DFT results

Task: estimate the HSE06 hybrid DFT result for a (001) film of Ti2MoGe2Si4 (about 13 Å thick (on the ordered crystal's own axes), with Sn for the outermost Si) (remark: doubtful).
Answer: work function 3.57 eV

Task: estimate the SevenNet-0 (machine-learned potential) result for a substitutional As impurity at the Sn site in rock-salt SnSe (1 out of 16).
Answer: substitution energy 0.91 eV

Q: What does r2SCAN meta-GGA give for AgNiSr3 [C2/m]?
A: The energy of formation is -0.09 eV/atom.

Task: estimate the MACE-MPA-0 (machine-learned potential) result for Sc2RuBi [P4/mmm].
Answer: volume 21.5 Å³/atom

Q: What does PBEsol0 give for a neutral O vacancy (site 1 of 2) in RbCO2 [Pbam] (32-atom cell) (remark: doubtful)?
A: The calculated widest gap near the Fermi level is 3.033 eV.

Task: estimate the PET-OMAD-S (machine-learned potential) result for Pb8S2Te5Se [P2/m].
Answer: bulk modulus 44 GPa

Task: estimate the SevenNet-0 (machine-learned potential) result for a substitutional Zn impurity at the In site in Al4InP2As3 [I-4m2] (1 out of 5).
Answer: substitution energy -0.22 eV

Task: estimate the r2SCAN meta-GGA result for a (1 0 1)-oriented surface of ordered Ta0.2Nb0.8Mn [P4/mmm] (film 5.9 angstroms in thickness).
Answer: calculated band gap 0.00 eV